First-principles data

Compound	Symmetry	System	Theory	Formation energy from the elements [eV per atom]
Hg2CdS2Br2	I212121	-	r²SCAN+rVV10	-0.6
Li3YBr6	C2/m	-	r²SCAN+rVV10	-1.9
lithium antimonide (Li$_5$Sb$_4$)	Immm, no. 71	-	r²SCAN+rVV10	-0.5
KTeSe	C2/c, no. 15	-	r²SCAN+rVV10	-0.7
rubidium cadmium bromide (Rb$_2$CdBr$_4$)	I4/mmm, no. 139	-	r²SCAN+rVV10	-1.6
palladium indium bismuth selenide (Pd$_3$InBiSe$_2$)	R$\bar{3}$m, no. 166	-	DFT-r2SCAN	-0.4
strontium arsenide (SrAs)	P6$_3$/mmc, no. 194	-	r²SCAN+rVV10	-1.3
ZnLa$_2$O$_2$Te$_2$	P$\bar{4}$m2, no. 115	-	DFT-r2SCAN	-2.5
KGdS4	P4/nbm	-	DFT-r2SCAN	-1.4
TlLiCsAsO$_4$	Cmc2$_1$, no. 36	-	r²SCAN+rVV10	-1.7
Pt-Bi compound Pt$_3$Bi$_2$	R$\bar{3}$m, no. 166	-	r²SCAN+rVV10	-0.2
cesium lithium tungsten oxide (CsLiWO$_4$)	P6$_3$, no. 173	no spin	DFT-r2SCAN	-2.4
Ti$_2$Ba$_2$SiO$_8$	Pna2$_1$, no. 33	-	DFT-r2SCAN	-3.3
AsSeI	P3m1	-	r²SCAN+rVV10	-0.1
hafnium zirconium nitride (HfZr$_2$N$_4$)	R$\bar{3}$m, no. 166	-	r²SCAN+rVV10	-1.8
La-Au-In compound LaAu$_3$In$_4$	P4/mmm, no. 123	-	DFT-r2SCAN	-0.6
BeNF$_7$	R3m, no. 160	-	optB86b-vdW	-1.3
ordered Mg$_{2.5}$Hg$_{0.5}$Ga$_{1.5}$Al$_{0.5}$	R3m, no. 160	-	DFT-PBE	-0.1
Zn$_4$P$_2$Se	I$\bar{4}$m2, no. 119	-	DFT-r2SCAN	-0.4
potassium bromide (KBr$_3$)	R$\bar{3}$m, no. 166	-	r²SCAN+rVV10	-1.0
lead iodide (PbI$_4$)	I$\bar{4}$2m, no. 121	-	optB86b-vdW	-0.1
Ir-Ga compound Ir$_2$Ga$_3$	P$\bar{3}$m1, no. 164	-	r²SCAN+rVV10	-0.4
ScGeS$_3$	C2/m, no. 12	-	r²SCAN+rVV10	-1.2
Yb2ScTaO6	P21/c	-	DFT-r2SCAN	-3.5